Computed values

At the r2SCAN on HSE06 geometries level, Ge on Si's site next to interstitial C in diamond cubic Si (Fd-3m) (charge -1, spin 1/2, about Cs symmetry, nucleus: Si with 4 Si at 2.36 to 2.43 Å, 5.72 Å from the atom with the most spin) shows a ∫(ρ↑ − ρ↓) dV over the atom's Voronoi cell of 0.041 electrons.
At the RPBE//r2SCAN+rVV10 level, the reaction N (adatom) + As (top layer) → N (top layer) + As (adatom) (an adatom's exchange into the top layer) on unpassivated clean InAs(110) surface (1.57 nm² slab cell) (remark: not checked against measurements) shows a transition-state energy relative to an intermediate of 0.90 eV and an Eb,rev from an intermediate state of 1.06 eV.
At the scalar-relativistic LDA level, the isolated neutral Al–Kr diatomic system (lowest state found, E(AB) − E(A) − E(B)) (remark: not checked against measurements) shows a potential energy of interaction with the atoms 1.1 Å apart of 67.12 eV, a potential energy of interaction with the atoms 1.2 Å apart of 46.80 eV, a potential energy of interaction with the atoms 1.3 Å apart of 32.37 eV, a potential energy of interaction with the atoms 1.4 Å apart of 22.26 eV, a potential energy of interaction with the atoms 1.5 Å apart of 15.28 eV and a potential energy of interaction with the atoms 1.6 Å apart of 10.50 eV.
At the r2SCAN-D4/SMD//B3LYP-D4 with no outer waters level, the aqueous conversion of [Zr(NH3)(OH)2(H2O)5]²⁺ (dodecahedral, singlet) to [Zr(NH3)(OH)2(H2O)3]²⁺ (octahedral, singlet) (mass-balanced with liquid-phase water) (remark: not checked against measurements) shows a standard Gibbs energy difference (products − reactants) at 25 °C of -12.1 kJ/mol.
At the optB88-vdW//rev-vdW-DF2 level, the dissociation of adsorbed ZnF2 into adsorbed ZnF and F on W(110) (remark: this method puts whole depositions too far uphill; an adsorbate has partly split) shows a reaction energy relative to isolated adsorbed species, without coadsorbate interactions of -0.23 eV.
At the DFT-HSE06 level, the Al_Si–V_N center in β-N4Si3 (P63/m) (charge +1, spin 1/2, on the N site with 3 Si at a mean 1.73 Å, about Cs symmetry, nucleus: N with 3 Si at 1.69 to 1.76 Å, 1.69 Å from the atom with the most spin) (remark: this charge is never the stable one) shows a ¹⁴N Fermi contact hyperfine constant of 17.4 MHz, a dipolar hyperfine coupling T of ¹⁴N (A∥ = A_iso + 2T) of 3.19 MHz, a ¹⁴N NQCC of -2.03 MHz, an asymmetry parameter of the electric-field-gradient (EFG) tensor of 0.17, a ∫(ρ↑ − ρ↓) dV over the atom's Voronoi cell of 0.063 electrons and a PAW-sphere s spin population of the atom of 0.006 electrons.
At the DFT-r2SCAN level, an O atom (bonded to 3 In; 2.85 Å from the defect) at an O vacancy holding one H (charge -1; as H on metal; the missing O was bonded to 3 In; nearest metals In at 1.8 Å, In at 1.9 Å, In at 2.1 Å, Ga at 3.5 Å and In at 3.7 Å) in amorphous In-Ga-Zn oxide (In:Ga:Zn = 3:1:1) (remark: not checked against measurements; a learned potential made the glass; it may ionize in a larger cell; metals trap two of the electrons, and in HSE06 such forms are almost never as stable as charge +1; without the cell's charged background, about 0.2 eV higher per unit of positive charge; with the core hole its sign may differ) shows an O 1s binding energy shift in the initial-state approximation, relative to the O mean in the pristine film of -0.37 eV and an initial-state ΔBE(O 1s) vs. the same atom without the defect of 0.07 eV.
According to transition-state theory on r2SCAN+rVV10 (no better than guessing on published processes), the initial uptake of HfCl4 after the inhibitor aniline (100 Pa; a full layer wherever it stays) on Cu2O(100) model of Cu native oxide with 5.6 bridging OH nm⁻² compared with amorphous SiO2 with 4.1 OH nm⁻² (at 10 Pa precursor) (remark: this method missed its lab check on sticking probabilities; first steps on ideal surfaces, not a film's selectivity; one patch of a glass that a learned potential made; the limits are for a further step that takes 1 s or no time; the slab has a lower form; this approach missed its lab check on selectivity) has a lower limit of log10 of the uptake rate on oxidised Cu over that on SiO2 at 150 °C of -20.1, a lower limit of log10 of the uptake rate on oxidised Cu over that on SiO2 at 250 °C of -17.0, a lower limit of log10 of the uptake rate on oxidised Cu over that on SiO2 at 350 °C of -14.9, an upper bound on log10(rox-Cu/r_SiO2) at 150 °C of -15.4, an upper bound on log10(rox-Cu/r_SiO2) at 250 °C of -13.2 and an upper bound on log10(rox-Cu/r_SiO2) at 350 °C of -11.7.
At the r2SCAN-D4//ωB97X-D3(BJ) level, gaseous NbMe (name: methylniobium) (remark: not checked against measurements) shows an adiabatic ionization energy of 6.79 eV and an E(neutral) − E(anion) with both at the neutral equilibrium geometry of 0.48 eV.
According to DFT-HSE06, fluorine interstitial in low-density a-InGaZnO4 with a density of 4.75 g cm⁻³ (site of a twofold-coordinated fluoride anion at charge -1, F–Zn and F–In distances of 2.02 and 2.17 Å respectively, Fermi energy at the conduction band edge, with respect to ½F2) (remark: a learned potential made the glass; not checked against measurements; one site in one model) has an energy of formation for charge state -1 of -3.62 eV.
At the optB88-vdW//rev-vdW-DF2 level, Al(N(CH3)2)Cl* → AlCl* + N(CH3)2* on the Al/Ni-terminated NiAl(110) surface (remark: this method puts whole depositions too far uphill) shows a reaction energy relative to isolated adsorbed species, without coadsorbate interactions of 0.90 eV.
According to PBEsol + a wind-force scattering model, the hop of a host Si atom into an adjacent Si vacancy in orthorhombic SiY (Cmcm) (jump distance 4.28 Å, fractional displacement (-1, 0, 0)) (remark: the same calculation in r2SCAN missed its lab check; not relaxed in its magnetic state; the calculated sign isn't robust; its sign is often wrong in transition metals) has an electromigration wind-force coefficient K, Z*_wind × ρ, with j parallel to the jump vector (negative = force in the direction of electron flow) of 6 micro-ohm cm.